Formula  Symmetry  Case  Theory  Remark  Result  measured
B1 LuN  -  -  r2SCAN+rVV10  -  calculated band gap 0.13 eV  band gap = 1.55 eV (rock-salt)
Au4Zn  C2/m  -  r²SCAN  -  calculated band gap 0.00 eV  -
cesium gallium selenide CsGaSe2  C2/c, No. 15  -  r²SCAN  -  hole mass in the heaviest direction 19.24 mₑ; holes' distance to the next band at their edge 0.28 eV; holes' least distance to the next band, among the states near their edge 0.12 eV; distance from the holes' edge to the other spin's 0.00 eV  -
NaLi3Si4O10  C2/m, No. 12  -  r2SCAN+rVV10  -  density 2.49 g/cm³; energy above competing phases 31 meV/atom; cohesive energy 5.79 eV/atom  -
yttrium platinum silicide Y16PtSi11  P-4, No. 81  -  r²SCAN  -  magnetic moment 0.00 μB/atom  -
(100) BaSr3Ga2Nb2O12 surface  P4_2/mcm, No. 132  -  r²SCAN  -  surface energy 1.21 J/m2  -
(110) Zn16SiTe15 surface  I-43m, No. 217  -  r²SCAN  -  adsorption energy of whole CH4 in r2SCAN -0.14 eV  -
CdZn(NH2)F3  Cmc2_1, No. 36  -  r²SCAN  -  hole self-trapping energy 0.93 eV; depth of the self-trapped hole's level 2.21 eV  -
barium gold silicide Ba2Au2Si  Cmcm, No. 63  -  r²SCAN  -  formation energy -0.69 eV/atom  -
indium niobium molybdenum oxide InNb2MoO6  Amm2, No. 38  (100) facet  r²SCAN  -  work function 5.21 eV  -
Ru-Os-Pd-Pt compound Ru5Os3PdPt  R-3m, No. 166  (0001) facet  r²SCAN  on (0001), next to Pd  barrier to splitting adsorbed H2 in r2SCAN 0.04 eV; energy of H2's fragments side by side in r2SCAN -1.02 eV; transition-state energy for splitting H2 in r2SCAN -0.22 eV  -
Co3IrSi2P2  P2_1, No. 4  -  r²SCAN  -  density 8.37 g/cm³; energy above competing phases 28 meV/atom; cohesive energy 5.23 eV/atom; states at Fermi level 0.19 per eV per atom  -
potassium cadmium telluride K2CdTe2  Ibam, No. 72  neutral V_Te defect  r2SCAN+rVV10  -  change of the net moment by a vacancy 0.00 μB  -
spinel Li2NiMn3O8  -  -  HSE06  -  calculated least direct gap 3.54 eV  -
Rb2Ge2O3  I2_13, No. 199  -  r²SCAN  -  magnetic moment 0.00 μB/atom  -
AlV2O4  R-3m  -  r²SCAN  -  shear modulus 94 GPa; Young's modulus 245 GPa  -